Ge(110), with one H on each top Ge atom, etch step (*Ge)(*GeH)2Ge• + BCl3(g) → (*Ge)(*GeH)2GeCl + BCl2(g) (the dangling bond taking Cl from BCl3), 1.36 nm² cell by r2SCAN+rVV10 (remark: its k-points omit Γ, so the gap may be too wide) → position of the slab's lowest empty electronic level after the step and loss of any gaseous product (vacuum level set to zero) -3.07 eV
aqueous oxidation of the Si-Si bond of SiH2(NH2)-SiH3 (a cluster model of silicon-rich nitride) by HO2⁻, 3 further explicit waters, etchant at 1 mol/L, multistep oxidation by ωB97M-V/SMD//B3LYP-D4 (remark: this method missed its lab check; the change with temperature is unreliable; probably overstates the barrier, as another protonated group would leave first) → Gibbs energy of activation at 80 °C taken as the largest increase from the reactants or any preceding minimum on or off the reaction path 49.5 kJ/mol, per-bond log10 TST rate (rate in s⁻¹) for 1 M etchant at T = 80 °C 5.5
the reaction MoCp(CO)2(NO)* → MoCp(CO)(NO)* + CO* on Mo(321) precovered with 10.8 H per nm², 1.67 nm² cell by harmonic transition-state theory on RPBE//rev-vdW-DF2 (remark: may be too fast, as any rise to the separated fragments isn't counted) → base-10 logarithm of the reaction probability per incident gas molecule at 300 °C, if not blocked by the layer -0.1
homogeneous gas reaction Sn(CH3)4 + CF3 → Sn(CH2)(CH3)3 + CHF3 (abstraction route) by transition-state theory with Eckart tunneling on r2SCAN-D4//ωB97X-D3(BJ) → log10 k_HPL at 100 °C (k in cm³/molecule/s) -15.7, log10 k_HPL at 200 °C (k in cm³/molecule/s) -15.3, log10 k_HPL at 300 °C (k in cm³/molecule/s) -15.0, log10 k_HPL at 400 °C (k in cm³/molecule/s) -14.7
CHC(a) → C2(a) + H(a) on the Al-terminated (10-11) face of Ni2Al3 by rev-vdW-DF2 → r(C···H) of the scissile bond in the transition structure 1.71 Å, magnitude of the TS imaginary frequency with the slab atoms held fixed 767 cm-1, q_ads(TS), net Bader charge -2.53 e, zero-point energy correction to the forward activation energy -0.12 eV
interstitial Ni in amorphous Al2SiO5, charge +3, Fermi level at mid-gap, mean over cells' lowest sites by PBEsol on r2SCAN geometries (remark: not checked against measurements; a learned potential made the glass) → E_sol vs. bulk Ni 5.45 eV, dissolution energy with respect to a free Ni atom -0.01 eV
zinc-blende GaP (F-43m), Mg on Ga's site next to O on P's site, charge -1, Cs symmetry by HSE06 at r2SCAN's lattice → mean O–Ga distance over 2 neighbors of the defect O atom in a 64-site cell with one k-point 1.937 Å, Mg-O bond distance at the defect in the 64-site cell with one k-point 2.007 Å
gaseous CrH, name: chromium monohydride by binary-encounter-Bethe (BEB) theory on G0W0 levels//ωB97X-D3(BJ) (remark: not checked against measurements) → maximum total electron ionization cross section σ_max 5.61 Å², E(σ_max) for electron-impact ionization 72 eV
Pca2_1 ZrO2 (010) slab in vacuum (6 cation layers), polar axis c, with 4 H2O taken up on each face per 27 Å² cell by r2SCAN+rVV10 (remark: not checked against measurements) → avg. Bader charge of surface H2O (no cation bonds) 0.00 e
hexagonal lanthanum oxide (P-3m1), vanadium replacing La, charge +1, spin 1/2, about Cs symmetry, nucleus: La with 7 O at 2.33 to 2.72 Å, 3.4 Å from the atom with the most spin, mean of 2 alike by DD-PBE0 on HSE06 geometries → ∫(ρ↑ − ρ↓) dV over the atom's Voronoi cell 0.000 electrons
gas-phase dissociative electron attachment e⁻ + CoCp(C2Me2)(CO) → CoCp(C2Me2)⁻ + CO, C2Me2: 2-butyne by ωB97M-V//ωB97X-D3(BJ) (remark: not checked against measurements) → thermodynamic energy threshold E_thr at 0 K -0.07 eV
amorphous HfO2 surface model (OH coverage = 6.7 nm⁻²), band of the O-H stretch of weakly hydrogen-bonded OH bonded to two Hf (the higher in wavenumber of 2 such; one mode per cell) at the reacting site before the step O-HfCl3* + H2O → O-HfCl2(OH)* + HCl (earlier: HfCl4 binds at O-H and loses Cl as HCl), 1.2 nm² cell by rev-vdW-DF2 (remark: such values missed their lab check in r2SCAN+rVV10; one small patch, and a learned potential made the glass) → harmonic frequency ω 3605 cm-1
aqueous [La(HO2)2(OH)(H2O)3] complex, roughly dodecahedral, singlet, ligand bound by 2 O and 2 OH, protonated at coordinated O ×2; ligand, in any protonation state: peroxide by ωB97M-V/SMD//B3LYP-D4 with no outer waters → smallest Wiberg bond order of the La–O bonds to the ligand 0.44, WBI_max(La–O_ligand) 0.45, Wiberg bond order from La to the ligand's OH 0.21, Wiberg bond order of the La–hydroxide bond 0.40, min. La–O(aqua) Wiberg bond order (WBO) 0.11, largest La–O(water) Wiberg bond index 0.25
clean (0001) surface of β-Si3N4, C atom (bonded to 3 H and C; C-C 1.53 Å) of intact adsorbed GaEt3, coverage 0.67 per nm² by r2SCAN on r2SCAN+rVV10 geometries (remark: the surface is metastable, as it has a lower form; partly dissociated, with a bond stretched by over 18%; at best metastable, as a reacted form is lower) → ground-state q_Bader(C) -0.01 e, final-state Bader charge of C, including the core-hole charge -1.10 e, Bader electron gain ΔN of the adsorbate in response to core ionization (overestimates the transferred charge) 0.16
B4 CaO with 1 Be_Ca per 16 f.u., stress-free, space group P1 by HSE06 on r2SCAN+rVV10 geometries (remark: not checked against measurements; the wurtzite cell's phonons weren't tested) → calculated Eg 4.61 eV
the aqueous oxidation of the In-P bond of In(OH)2(H2O)-PH2 (a cluster model of InP) by H2O2, 6 further explicit waters, etchant at 1 mol/L, multistep oxidation by r2SCAN-D4/SMD//B3LYP-D4 (remark: this method missed its lab check; the metal has fewer neighbors than in many solids, so may react far more easily than its film; the metal may hold too few waters; ωB97M-V's barriers on metals are below measured ones) → Gibbs free energy barrier at 25 °C (largest rise from the reactants or any preceding minimum) 61.2 kJ/mol, per-bond log10 TST rate (rate in s⁻¹) for 1 M etchant at T = 25 °C 2.1
amorphous InGaO_x (In/Ga = 1/1), In atom (bonded to 6 O at 2.12 to 2.32 Å), defect-free, quenched sample 8 by LAK on r2SCAN geometries (remark: such values missed their lab check, which had only other elements; a learned potential made the glass) → ¹¹⁵In quadrupolar coupling constant C_Q 186 MHz
bare Re(0001), C atom (in C3H9Si; bonded to 3 H and Si, and to Re of the surface) of the adsorbed product of the step SiMe3(NMe2) → SiMe3* + NMe2*, coverage 0.95 per nm² by PBEsol ΔSCF on r2SCAN+rVV10 geometries (remark: its lab check passed, but had no case like this; the product may have lower forms) → C 1s BE (vs. EF, one-point calibration to experiment) 283.75 eV
adsorbate-free GaSb(110), reaction H2S(g) → SH* + H* (dissociative adsorption; SH goes to the Ga atom and H to the Sb atom) at two bonded surface atoms (bare Ga and bare Sb), 1.58 nm² cell by transition-state theory on ωB97M-V//r2SCAN+rVV10 (remark: r2SCAN+rVV10 missed its lab check on barriers) → log10 r (r in s⁻¹ per free site), from the gas phase at 1 Torr and 400 °C -1.9, log10 r (r in s⁻¹ per free site), from the gas phase at 1 Torr and 550 °C -1.0, log10 r (r in s⁻¹ per free site), from the gas phase at 1 Torr and 700 °C -0.4, log10 of the rate constant in s⁻¹ from the adsorbed state at 400 °C 3.8, log10 of the rate constant in s⁻¹ from the adsorbed state at 550 °C 5.5, log10 of the rate constant in s⁻¹ from the adsorbed state at 700 °C 6.6
1 ML H(fcc)/Ru(0001), O atom (in a molecule with no bond to the surface; bonded to C and Hf; O-C 1.39 Å, O-Hf 1.93 Å; one of 3 alike) of intact adsorbed Hf(OMe)4, coverage 0.99 per nm² by r2SCAN+rVV10 → height above the topmost non-hydrogen atom of the adsorbate-free surface 3.5 Å
zinc-blende ZnSe (F-43m), V_Zn-V_Zn complex, in its lowest form at each charge by DD-r2SCAN (remark: not checked against measurements) → relaxation volume at charge -2, Fermi level at the top of the valence band -14.0 Å3, relaxation volume at charge -2, Fermi level at the bottom of the conduction band -36.4 Å3, lower bound over defect orientations of the formation energy change per unit tensile biaxial strain in the (001) plane, charge -2, Fermi level at VBM 16 meV/%, max. slope of formation energy vs. (001) biaxial tensile strain across orientational variants of the defect, q = -2, EF = VBM 112 meV/%, rate of change of the formation energy with uniaxial-stress tensile strain along [110], q = -2, Fermi energy at the valence band edge, lowest value over orientations 3 meV/%, max. dE_f/dε over orientations (uniaxial stress ∥ [110], tensile ε > 0, q = -2, EF = E_VBM) 90 meV/%
interstitial F at the coincidence heterointerface joining Al-terminated θ-phase CuAl2(001) to Ta-terminated WC-structured TaN(0001), one solute atom per 1.08 nm², matched at 3:15 surface cells, rotated by 15°, TaN strained by 0.1% and -3.7% by DFT-r2SCAN (remark: not checked against measurements; an idealized interface, with no sites tried inside the TaN; the host has moments that may be an artifact; the conductor would break within itself first; the fracture surfaces are metastable) → ΔEFS of an interstitial solute, bulk CuAl2 site to CuAl2 fracture surface (negative if bound) -1.62 eV
Sr-Zr co-doped h-BN-like AlN (8.33% Sr, 8.33% Zr of cation sites), constrained to be planar, stress-free, one quasi-random Al40Sr4Zr4N48 cell by r2SCAN+rVV10 → volume per cation site 21.88 Å3, c/a ratio 1.277
ordered AlSb0.125As0.875 (F-43m), O_Sb center, an ordered alloy by DD-RSH-CAM (remark: a charge may not be stable; this method missed its lab check on levels) → full width at half maximum of the emission band at room temperature for hole capture at charge 0 0.38 eV
gaseous Fe(CO)4, name: tetracarbonyliron by binary-encounter-Bethe (BEB) theory on Hartree-Fock orbitals with an ωB97M-V threshold (remark: not checked against measurements; a ground state's spin is unsure) → Maxwell-averaged electron ionisation rate coefficient ⟨σv⟩ at Te = 2 eV 4.5e-16 m³/s, Maxwell-averaged electron ionisation rate coefficient ⟨σv⟩ at Te = 3 eV 2.5e-15 m³/s
reaction Al(C2H5)(Cp)* → Al(C2H5)* + (Cp)* on Al-terminated D023-ZrAl3(110) by harmonic transition-state theory on optB88-vdW//rev-vdW-DF2 (remark: the same calculation in rev-vdW-DF2 missed its lab check on barriers; no saddle, as the path falls straight to the products) → base-10 logarithm of the forward reaction rate constant in s⁻¹ at 200 °C 13.0, base-10 logarithm of the forward reaction rate constant in s⁻¹ at 300 °C 13.1, base-10 logarithm of the forward reaction rate constant in s⁻¹ at 400 °C 13.1, log10(k_rev/s⁻¹) at 300 °C, per site at unit coverages 10.4
zinc-blende aluminum antimonide, Au_i center by DD-RSH-CAM (remark: a lower state may be missing; this method missed its lab check) → maximum stable charge state, q_max 1 e, minimum stable charge state -1 e
hydroxylated α-cristobalite SiO2(101) (single silanols, 4.9 OH/nm²), reaction O-H* + BF3 → O-BF2* + HF (first ligand exchange), 1.63 nm² cell by r2SCAN+rVV10 (remark: not checked against measurements) → pre-reaction adsorption energy (negative = energetically favorable) -0.69 eV, energy of the separated products relative to the separated reactants -0.01 eV, ΔE (separated reactants → adsorbed products, before desorption) -0.63 eV, gaseous product desorption energy 0.62 eV
gaseous ScH(tBu), name: (tert-butyl)hydridoscandium by ωB97M-V//ωB97X-D3(BJ) (remark: not checked against measurements) → adiabatic ionization potential 5.56 eV
GaP (F-43m) with S on 1.56% of the P sites (3.9×10²⁰ cm⁻³), periodic array of neutral dopants, at the undoped r2SCAN lattice, no spin-orbit coupling by LAK on r2SCAN geometries (remark: the same calculation in HSE06 missed its lab check; the sampled k-points may miss some valleys) → Fermi energy measured from the top of the valence band 2.372 eV, electron Drude effective mass 0.402 m_0, Drude plasma frequency 1.15 eV
gaseous Zn(C12H28NP2Te2)2 (C12H28NP2Te2 has SMILES CC(C)P(=[Te])(N=P([Te-])(C(C)C)C(C)C)C(C)C), from the crystal with space group P21/c, 4 formula units per primitive cell by rev-vdW-DF2 → dipole moment 0.01 D, d_avg(Zn–Te) 2.660 Å
amorphous In-Ga-Zn oxide (In:Ga:Zn = 2:1:3), Ga atom (bonded to 4 O; 2.88 Å from the defect) at an O vacancy with one H 2.6 Å away (charge -1; as H on metal; the missing O was bonded to 3 In and 1 Zn; the metals nearest to the vacant site are In at 1.8 Å, Zn at 2.3 Å, In at 2.3 Å, In at 2.6 Å and Zn at 2.8 Å) by DFT-r2SCAN (remark: not checked against measurements; a learned potential made the glass; it may ionize in a larger cell; metals trap two of the electrons, and in HSE06 such forms are almost never as stable as charge +1; without the cell's charged background, about 0.2 eV higher per unit of positive charge; with the core hole its sign may differ) → ΔEB(Ga 1s, initial state) with respect to the pristine-film Ga average 0.14 eV, change in the atom's initial-state Ga 1s binding energy on introducing the defect 0.02 eV